First-principles data

| Compound | Space group | Method | Remark | Electron λ_mfp(300 K) [nm] |
|---|---|---|---|---|
| Sr₃Ni₄As₄ | No. 12 | phonons alone in PBEsol, at 300 K | relaxed again into space group Immm | 3.0 |
| YPd | No. 62 | phonons alone in r²SCAN, at 300 K | - | 6.4 |